Computed values

KCdSb (P63/mmc) by PET-OMAD-S+D3(BJ) (machine-learned potential) → incompressibility 24 GPa